Simulation summary

Tl2SeI4(101) (space group I4/mmm), 5.9 Å thick film by TASK -> ionisation energy 5.58 eV
lanthanum yttrium sulfide(001) (space group P21/m), 15.6 Å thick film by HSE06 hybrid DFT -> ionisation energy 6.39 eV
CsClF2(010) (space group Pnnm), 7.6 Å thick film by r2SCAN meta-GGA -> ionisation energy 7.30 eV
Fr2ThI6(10-10) (space group P-3m1), 14.5 Å thick film by GAM -> ionisation energy 5.44 eV
BiRhBr6 (space group C2), isolated sheet, 2L by TM -> ionisation energy 6.33 eV
NaAcPb2S4 (space group I4/mmm), (100) surface, 5.9 Å film by BEEF-vdW -> ionisation energy 4.68 eV
TiSn4S5Se5 (space group Cm), isolated sheet, 2L by HSE06+D3(BJ) (remark: doubtful) -> ionisation energy 6.44 eV
CoCl3 (space group C2/m), sheet, 3 layers by HSE06 hybrid DFT -> ionisation energy 8.29 eV
Cd6S2Se3Te (space group P31m), (10-10) surface, 19.3 Å film by rSCAN -> ionisation energy 5.99 eV
MgCd2O3(010) (space group Cc), 15.6 Å thick film by HSE06 hybrid DFT -> ionisation energy 6.42 eV
ZrTeS4, isolated sheet by DFT (PBEsol) -> ionisation energy 6.03 eV
scandium oxyiodide (space group C2/m), isolated sheet, 1-layer by vdW-DF3-opt2 -> ionisation energy 5.87 eV
baddeleyite (zirconia), (110) facet, 3.6 Å thick film by r2SCAN+D3(BJ)-ATM -> ionisation energy 6.65 eV
K2CaSn2S4(010) (space group C2/m), 6.0 Å thick film by vdW-DF -> ionisation energy 4.05 eV
Cu2ZrS3, Se substituting for S (next to 2 Cu and 2 Zr) in a sheet, 1 in 18 by HSE06 hybrid DFT -> ionisation energy 5.96 eV
TlCdBr3(010) (space group Pnma), 4.1 Å thick film by r2SCAN meta-GGA -> ionisation energy 7.05 eV